Computed values

formula  case  method  remark  result
aqueous-phase hydrolysis of the Si-O linkage by water in the Si(OSiH3)F2-OSiH3 cluster representing SiO2  pure water, 3 explicit water molecules added, via the associative pathway  ωB97M-V/SMD//B3LYP-D4  this method missed its lab check; the change with temperature is unreliable  Gibbs energy barrier at 80 °C (largest rise from the reactants or any minimum reached first) 53.5 kJ/mol; log10 of the Eyring rate per bond in s⁻¹ (80 °C, in pure water) 5.0; Gibbs energy barrier at 160 °C (largest rise from the reactants or any minimum reached first) 69.2 kJ/mol; log10 of the Eyring rate per bond in s⁻¹ (160 °C, in pure water) 4.6
the aqueous cleavage of the Si-Si bond of SiHF2-SiH3 (a cluster model of silicon) by F⁻  3 further explicit waters, etchant at 1 mol/L, associative path  ωB97M-V/SMD//B3LYP-D4  this method missed its lab check; the change with temperature is unreliable  Gibbs energy barrier at 80 °C (largest rise from the reactants or any minimum reached first) 66.8 kJ/mol; log10 of the Eyring rate per bond in s⁻¹ (80 °C, 1 mol/L of etchant) 3.0
Si-Si scission by HF(aq) (Si model cluster: SiH2(SiH3)-SiH3)  no further explicit waters, etchant at 1 mol/L, direct path with no adduct  ωB97M-V/SMD//B3LYP-D4  this method missed its lab check; the change with temperature is unreliable  Gibbs energy barrier at 80 °C (largest rise from the reactants or any minimum reached first) 193.5 kJ/mol; log10 of the Eyring rate per bond in s⁻¹ (80 °C, 1 mol/L of etchant) -15.8
Si–O bond cleavage in Si(OH)F2-OSiH3 (a cluster model of SiO2) by F⁻ in aqueous solution  associative pathway, 6 additional explicit waters, etchant concentration 1 mol/L  ωB97M-V/SMD//B3LYP-D4  this method missed its lab check; the change with temperature is unreliable  Gibbs energy barrier at 80 °C (largest rise from the reactants or any minimum reached first) 53.5 kJ/mol; log10 of the Eyring rate per bond in s⁻¹ (80 °C, 1 mol/L of etchant) 5.0